With SevenNet-l3i5 (machine-learned potential), we obtain for Sn substituting for Pd (site 2 of 2) in D022 VPd3 (I4/mmm) (1 in 24) a substitutional energy of -0.26 eV.